Computed values

- AgIn4 (I4/mmm), (110) slab, 7.0 Å film: SCAN+rVV10 (remark: doubtful: it includes the strain energy of another functional's geometry) surface energy 0.51 J m⁻²
- Ca3GeIn3Pd2 (P-62m): hybrid DFT (HSE06) (remark: doubtful) density of states within about 0.2 eV of the Fermi energy 0.310 states/eV per atom
- Ba2C2Cl (C2/c): vdW-DF-cx formation energy per atom -0.97 eV/atom
- C2SiZr (P3m1), neutral v_C (4-fold site), 36-atom cell: DFT-PBEsol (remark: doubtful) net spin magnetisation per cell 0.442 μB, largest on-site spin moment 0.029 μB
- CsRbO (R3m), (11-20) surface, 8.2 Å film: SevenNet-l3i5 (machine-learned potential) surface energy 0.22 J m⁻²
- Sc2CuGa2 (P4/mbm), neutral Sc-on-Ga antisite, 30-atom cell, from the pure elements: r2SCAN+SOC (remark: doubtful: it includes the strain energy of another functional's geometry) formation energy E_f 1.82 eV
- Fe7Mn (Cmmm), (010) slab, 3.9 Å film: DFT-PBEsol (remark: doubtful) net magnetic moment μ 2.14 Bohr magnetons per atom
- CCrMoN (P-3m1), neutral N_i, 32-atom cell: AM05 density of states within about 0.4 eV of the Fermi energy 0.379 states/eV per atom
- GeHf3N2 (P6_3/mmc), Sb_Ge, 16.7% Sb: DFT (r2SCAN) density of states within about 0.4 eV of the Fermi energy 0.298 states/eV per atom
- PtSSe (P-3m1), nanosheet, 3 layers: optB88-vdW (remark: doubtful) electron affinity (EA) 4.50 eV
- CoInRhSc (F-43m), neutral v_Sc, 32-atom cell, from the pure elements: DFT-PBEsol formation energy E_f 4.19 eV
- Mg4PdAl (I422), (100) surface, 13.4 Å film: DFT (r2SCAN) surface energy 0.97 J m⁻²